Calculated properties

PBEsol gives rutile GeO2 an energy relative to the Pa-3 phase of -202.2 meV per atom.